Calculations on trigonal WSi2C3 (P3m1, no. 156) with vdW-DF yield a heat of formation of 0.06 eV atom⁻¹. Calculations on orthorhombic Rb2Li2MgZnSe4 (C222, no. 21) with AM05 (remark: doubtful: it includes the strain energy of another functional's geometry) yield a heat of formation of -1.14 eV atom⁻¹. With BLYP, we obtain for rhombohedral vanadium gallium carbide V2GaC (R-3m, no. 166) (remark: doubtful: it includes the strain energy of another functional's geometry) a heat of formation of -0.43 eV atom⁻¹. Calculations on trigonal Hf2Nb2CN3 (P-3m1, no. 164) with SevenNet-0 (machine-learned potential) yield a heat of formation of -1.17 eV atom⁻¹. With LDA, we obtain for Zn2Si (P-3m1) a heat of formation of 0.20 eV atom⁻¹. With OFR2, we obtain for infinite-layer BaCuO2 a heat of formation of -1.74 eV atom⁻¹. With LDA, we obtain for trigonal cadmium tin selenide CdSnSe (P3m1, no. 156) a heat of formation of -0.17 eV atom⁻¹. With r2SCAN, we obtain for hexagonal CaNi intermetallic (P6_3/mmc, no. 194) a heat of formation of -0.01 eV atom⁻¹. With PET-OMAD-S (machine-learned potential), we obtain for CuPt-ordered InAs0.5Sb0.5 (R3m, no. 160) a heat of formation of -0.11 eV atom⁻¹. Calculations on FrK2I2Br (Cm) with rSCAN (remark: doubtful: it includes the strain energy of another functional's geometry) yield a heat of formation of -1.84 eV atom⁻¹. With MS-B86bl, we obtain for trigonal Sr3S2Se (P-3m1, no. 164) a heat of formation of -2.15 eV atom⁻¹. With PBEsol, we obtain for triclinic FrCsBr2Cl2 (P-1, no. 2) a heat of formation of -1.45 eV atom⁻¹.